Computed values

| formula | symmetry | system | lab value | theory | remark | surface energy [J/m2] |
|---|---|---|---|---|---|---|
| (11-20) Li2Ba2CS surface | P-6m2 | t_film = 6.2 Å | - | GGA-PBEsol | - | 0.59 |
| IrO2 | P42/mnm | (100) surface, 9.0 Å film | - | MACE-MPA-0 (machine-learned potential) | - | 1.73 |
| HfTiSi2 | Pmn21 | (100) surface, 7.4 Å film | - | PET-MAD-S 1.6 (machine-learned potential) | - | 2.03 |
| (0001) hcp ruthenium metal surface | - | t_film = 6.4 Å | - | AM05 | - | 2.92 |
| (100) Al6Ni2TaTi3 surface | P2/m | t_film = 6.7 Å | - | SevenNet-0 (machine-learned potential) | - | 1.45 |
| (100) TiWO4 surface | I-4m2 | t_film = 7.9 Å | - | GGA-PBE | - | 0.79 |
| (111) L12 AuPd3 surface | - | t_film = 6.8 Å | - | PET-OMat-S (machine-learned potential) | - | 1.21 |
| (100) indium(III) antimonide surface | Imm2 | t_film = 16.8 Å | - | GGA-PBE | doubtful: it includes the strain energy of another functional's geometry | 0.29 |
| Al2SeS | Pmn21 | (100) surface, 7.5 Å film | - | LDA | doubtful: it includes the strain energy of another functional's geometry | 0.70 |
| (010) monoclinic zirconium oxide surface | - | t_film = 5.2 Å | ZrO2 (monoclinic, P21/c): mean surface energy = 3.4 J/m² (surface enthalpy, anhydrous surface, averaged over facets, calorimetry on nanoparticles) | rigid-ion Morse (force field) | - | 3.77 |
| (001) Cr2MoSi6 surface | C222 | t_film = 19.3 Å | - | PET-OMAD-S (machine-learned potential) | - | 1.92 |
| Ga2PAs | R3m | (11-20) surface, 9.7 Å film | - | GGA-PBE | doubtful: it includes the strain energy of another functional's geometry | 0.65 |
| (010) AlIn4P3As2 surface | Cm | t_film = 4.2 Å | - | GGA-PBEsol | - | 0.57 |
| nickeline (nickel monoarsenide) | P6_3/mmc | (11-20) slab, t_film = 5.5 Å | - | r²SCAN | - | 1.15 |
| (100) orthorhombic zinc germanium dinitride surface | - | t_film = 10.8 Å | - | GGA-PBEsol | - | 1.72 |
| (100) NbTaO5 surface | Pmn2_1 | t_film = 7.6 Å | - | LDA | - | 0.82 |
| (010) Ni2GeSi surface | Pmc2_1 | t_film = 17.2 Å | - | GGA-PBE | - | 1.92 |
| (100) MnNaP surface | P4/nmm | t_film = 9.4 Å | - | GGA-PBE | - | 0.94 |
| (110) Heusler GaPd2Li surface | - | t_film = 4.2 Å | - | GGA-PBEsol | - | 1.24 |
| (100) manganese monophosphide surface | Pnma | t_film = 10.4 Å | - | GGA-PBE | doubtful: it includes the strain energy of another functional's geometry | 2.62 |
| (110) AgLiF2 surface | I-42d | t_film = 9.2 Å | - | GGA-PBE | - | 0.27 |
| (001) B27 titanium monosilicide surface | - | t_film = 9.9 Å | - | PET-OMat-S (machine-learned potential) | - | 2.31 |
| (110) Heusler SnMnNi2 surface | Fm-3m | t_film = 8.6 Å | - | GGA-PBE | - | 1.21 |
| (100) WGeSi surface | I4mm | t_film = 9.9 Å | - | revPBE | doubtful: it includes the strain energy of another functional's geometry | 2.11 |
| (100) CuAgAs2Te2 surface | Pmn2_1 | t_film = 4.4 Å | - | GGA-PBE | - | 0.21 |
| (110) thorium(IV) chloride surface | I4_1/amd | t_film = 9.0 Å | - | CHGNet 0.3.0 (machine-learned potential) | - | 0.15 |
| (11-20) A-type yttrium(III) oxide surface | P-3m1 | t_film = 11.0 Å | Y2O3 (cubic, Ia-3): mean surface energy = 1.66 J/m² (surface enthalpy) | revPBE | doubtful: it includes the strain energy of another functional's geometry | 1.23 |
| (10-10) MAX-phase GaTa2C surface | - | t_film = 13.4 Å | - | PET-OMat-S (machine-learned potential) | - | 2.72 |
| PtPdSe4 | P21/c | (010) surface, 8.9 Å film | - | GGA-PBE | doubtful: it includes the strain energy of another functional's geometry | 0.55 |
| Ti2PtPdSi2 | Pmn21 | (100) surface, 3.8 Å film | - | PET-OMat-S (machine-learned potential) | - | 1.95 |
| (010) Al3Cu surface | C2/m | t_film = 9.8 Å | - | PET-OMAD-S (machine-learned potential) | - | 1.14 |
| (110) NiCo2Ti3Si3 surface | Amm2 | t_film = 5.2 Å | - | PET-OMat-S (machine-learned potential) | - | 2.44 |